| Formula | Symmetry | System | Method | Remark | Result | measured |
|---|---|---|---|---|---|---|
| hexagonal CaFCl | No. 194 | neutral v_Ca, supercell size: 24 atoms | PBE+D3 | - | net magnetic moment of the simulation cell (spin only) 1.942 μB; largest on-site spin moment 0.188 μB | - |
| In2GaAlN4 | I-4 | Ge substituting for Ga, 1 in 4 | AM05 | - | computed largest spacing between adjacent energy levels near the Fermi level 0.939 eV; computed energy gap between occupied and unoccupied states 0.000 eV | - |
| Cr3Si | Pm-3n | neutral Si vacancy, 32-atom cell, Si-rich | GGA-PBEsol | - | defect formation energy 4.18 eV | - |
| monoclinic ZrO2 | P21/c | - | GGA-PBE | doubtful: it includes the strain energy of another functional's geometry | E_form -3.45 eV/atom | formation enthalpy -1101 kJ/mol, or -3.804 eV/atom (monoclinic) |
| Ba2Sr2HfNbTi2O12 | P-4m2 | - | MACE-MPA-0 (machine-learned potential) | - | E_form -3.25 eV/atom | - |
| (010)-oriented monoclinic Na2Zn2S3 surface | No. 14 | 10.6-Å-thick slab | GGA-PBE | - | valence band maximum below the vacuum level 4.97 eV | - |
| Zr3TaTe8 | P2/m | sheet, 1 layer | PET-OMat-S (machine-learned potential) | doubtful: it includes the strain energy of another functional's geometry | E_form -0.74 eV/atom | - |
| trigonal WMoSSe3 | No. 156 | neutral Mo_W, supercell size: 24 atoms | GLLB-SC | - | computed largest spacing between adjacent energy levels near the Fermi level 1.196 eV; computed energy gap between occupied and unoccupied states 1.196 eV | - |
| (10-10)-oriented wurtzite GaP surface | No. 186 | 6.7-Å-thick slab | HSE06@PBE | - | electron affinity 3.51 eV | GaP (F-43m): electron affinity 3.61 eV |
| trigonal HfNbSnS6 | No. 156 | P_S (site 5 of 6), on 1 of 24 sublattice sites | GGA-PBE | - | DOS within ~0.4 eV of EF 0.224 states/eV per atom | - |
| L12 TiZn3 | - | - | GGA-PBEsol | - | length of lattice vector a 3.851 Å; crystal density 7.092 g/cc; ⟨dNN⟩ 2.723 Å; separation of the closest pair of atoms 2.723 Å | a = 3.94 Å (L1_2) |
| orthorhombic SrCaVTaO6 | No. 47 | - | DFT-LDA | doubtful: it includes the strain energy of another functional's geometry | mixing energy relative to Sr2VTaO6 and Ca2VTaO6 in the P4/mmm structure 1.359 meV per atom | - |